First-principles data

Within optB86b-vdW, ordered Sc$_{0.5}$Al$_{0.5}$N in Pna2$_1$ (remark: doubtful: it includes the strain energy of another functional's geometry) is found to have an energy relative to the R-3m structure of 37.95 meV/atom. Within DFT (r2SCAN), titanium monosulphide (TiS) in P$\bar{6}$m2 (remark: doubtful: it includes the strain energy of another functional's geometry) is found to have an energy relative to the R-3m structure of -142.3 meV/atom. Within EAM (force field), metallic silver (Ag) is found to have an energy relative to the R-3m structure of -0.80 meV/atom. calcium digermanide (CaGe$_2$) in P$\bar{3}$m1 was studied in DFT (PBE), where its energy relative to the R-3m structure equals 16.74 meV/atom. Within DFT (LDA), wurtzite SiGe in P63mc is found to have an energy relative to the R-3m structure of 18.70 meV/atom. Within RPBE, AgBiS2 in P4/mmm (remark: doubtful: it includes the strain energy of another functional's geometry) is found to have an energy relative to the R-3m structure of 107.6 meV/atom. Within DFT (PBE), ordered In$_{0.5}$Ga$_{0.5}$N in I$\bar{4}$2d is found to have an energy relative to the R-3m structure of -372.4 meV/atom. Within WC, elemental lithium (Li) in Fm$\bar{3}$m (remark: doubtful: it includes the strain energy of another functional's geometry) is found to have an energy relative to the R-3m structure of 4.08 meV/atom. Within revPBE, ordered Mg$_{0.75}$Zn$_{0.25}$O in Pm$\bar{3}$m (remark: doubtful: it includes the strain energy of another functional's geometry) is found to have an energy relative to the R-3m structure of -3.25 meV/atom. Within DFT (r2SCAN), GaS in Fm-3m (remark: doubtful: it includes the strain energy of another functional's geometry) is found to have an energy relative to the R-3m structure of 308.8 meV/atom. Within DFT (r2SCAN), ordered Si$_{0.5}$Sn$_{0.5}$ in Pm$\bar{3}$m (remark: doubtful: it includes the strain energy of another functional's geometry) is found to have an energy relative to the R-3m structure of 415.5 meV/atom. ScHO$_2$ in Cmc2$_1$ was studied in MACE-MPA-0+D3(BJ) (machine-learned potential), where its energy relative to the R-3m structure equals -44.52 meV/atom. Within MACE-MPA-0 (machine-learned potential), tetrataenite (NiFe) is found to have an energy relative to the R-3m structure of -74.74 meV/atom. Within DFT (LDA), Ni$_3$Fe in Pmmn (remark: doubtful: it includes the strain energy of another functional's geometry) is found to have an energy relative to the R-3m structure of -55.09 meV/atom. Within LDA (VWN), nickel(IV) oxide (NiO$_2$) in Fd$\bar{3}$m (remark: doubtful: it includes the strain energy of another functional's geometry) is found to have an energy relative to the R-3m structure of -3.55 meV/atom. Within non-SCC DFTB+LJ (tight binding), C in Fd-3m (remark: doubtful: it includes the strain energy of another functional's geometry) is found to have an energy relative to the R-3m structure of 219.0 meV/atom.